Simulation summary

H/Si(110) at a coverage of one H on every top-layer Si atom, etch step (*Si)(*SiH)2SiF + HCl(g) → (*Si)(*SiH)SiClF + *SiH2 (HCl breaking the Si-Si chain bond), A_cell = 1.25 nm² by HSE06-D3(BJ)//r2SCAN+rVV10 with a ωB97M-V cluster correction (remark: not checked against measurements) -> binding energy of the reactant to the surface (negative if bound) -0.22 eV, ΔE (separated reactants → product) 0.00 eV
(101) surface of α-cristobalite SiO2 with 4.9 Q³ silanols per nm², reaction O-H* + SiMe3(NHSiMe3) → O-SiMe2(NHSiMe3)* + CH4 (first ligand exchange), A_cell = 1.63 nm² by RPBE//r2SCAN+rVV10 (remark: not checked against measurements) -> initial-state adsorption energy ΔE_ads (negative if energetically favourable) 0.26 eV, overall reaction energy ΔE (isolated reactants → isolated products) -1.28 eV, pre-desorption reaction energy E_rxn (vs. separated reactants) -1.16 eV, volatile by-product desorption energy -0.12 eV